Computed values

According to DFT (r2SCAN), Ag2Pt2La7 (Imm2, No. 44) has a formation energy of -0.6 eV/atom.
According to r2SCAN+rVV10, Rb2NaPaTe4 (P2/m) has a formation energy of -1.2 eV/atom.
At the r2SCAN+rVV10 level, C9H6Br2Cl2N4O2 (P-1, No. 2) shows a formation energy of -0.2 eV/atom.
According to DFT (r2SCAN), Au3Mg5Ba (Cmcm, No. 63) has a formation energy of -0.5 eV/atom.
At the r2SCAN+U+rVV10 level, Mn3HgCl8 (R-3m, No. 166) shows a formation energy of -1.4 eV/atom.
According to DFT (r2SCAN), Ir6YCaB4 (Pmmm, No. 47) has a formation energy of -0.7 eV/atom.
According to r2SCAN+rVV10, CaSb (P63/mmc) has a formation energy of -1.1 eV/atom.
According to DFT (r2SCAN), Ag2Mg7Ca3 (R-3m, No. 166) has a formation energy of -0.1 eV/atom.
At the DFT (r2SCAN) level, TbScGe2O7 (C2) shows a formation energy of -2.8 eV/atom.
According to DFT (r2SCAN), AlGaCuNb (Pmmm, No. 47) has a formation energy of -0.4 eV/atom.
According to r2SCAN+rVV10, SnSi2Te6 (C2/c, No. 15) has a formation energy of 0.0 eV/atom.
At the r2SCAN+rVV10 level, Ba5P4 (Pnma, No. 62) shows a formation energy of -1.3 eV/atom.
According to DFT (r2SCAN), Ti2Co2Ir2ZnGa (P-4m2) has a formation energy of -0.6 eV/atom.
At the r2SCAN+rVV10 level, Ba2ThBe2As4 (C2/m) shows a formation energy of -1.1 eV/atom.
At the DFT (r2SCAN) level, Sc5CS4 (I4/m) shows a formation energy of -1.9 eV/atom.
At the r2SCAN+rVV10 level, CuBaS3 (P21, No. 4) shows a formation energy of -1.1 eV/atom.
At the DFT (r2SCAN) level, full-Heusler GaHfCo2 shows a formation energy of -0.5 eV/atom.
At the DFT (r2SCAN) level, V3Cr3C (Fd-3m) shows a formation energy of -0.1 eV/atom.
In experiments on PuPt2 (Fd-3m), the formation enthalpy is -190 kJ/mol (298 K, Knudsen effusion mass spectrometry). At the DFT (r2SCAN) level, PuPt2 (Fd-3m) shows a formation energy of -1.0 eV/atom.
At the r2SCAN+U level, KGdCoO3 (Cmcm) shows a formation energy of -2.3 eV/atom.
At the DFT (r2SCAN) level, SrCa2Zn (Pnma) shows a formation energy of -0.1 eV/atom.
According to r2SCAN+rVV10, Bi4In6Ba (P-6m2, No. 187) has a formation energy of -0.2 eV/atom.
At the DFT (r2SCAN) level, Ir2RhMgB (P4/mmm, No. 123) shows a formation energy of -0.3 eV/atom.
According to DFT (r2SCAN), OsCuF6 (R-3, No. 148) has a formation energy of -1.9 eV/atom.